With DD-PBE0, we obtain for interstitial H in amorphous In-La oxide (In:La = 5:1) (12 sampled sites that can trap electrons, Fermi level at the conduction band minimum) (remark: a learned potential made the glass; not checked against measurements) a percentage of sites with q = +1 as the lowest-energy charge state of 92 % and a percentage of sites with q = -1 as the lowest-energy charge state of 8 %.